Calculations on an O vacancy near the o-HfO₂(100)/a-Al₂O₃ interface (at a depth of 2.1 Å inside the orthorhombic HfO₂, measured from interface 2, with 3 Hf nearest neighbours) with r2SCAN (remark: one site in one model; shallow levels aren't counted) yield a stable charge with the Fermi level at the VBM of orthorhombic HfO2 of 2 e and a stable charge with the Fermi level at the CBM of orthorhombic HfO2 of -2 e.